Calculated properties

* TiSn7O16 (Immm), (010) surface, ending in 4 O over TiSn7O8, from the bulk band edges: DFT (r2SCAN) electron affinity 5.6 eV
* wurtzite AlN (P63mc), C on N's site next to a vacancy of N: hybrid DFT (HSE06) net spin moment (charge +3) 1 μB, net spin moment (charge +2) 0 μB, net spin moment (charge +1) 1 μB, net spin moment (charge 0) 0 μB, net spin moment (charge -1) 1 μB, net spin moment (charge -2) 0 μB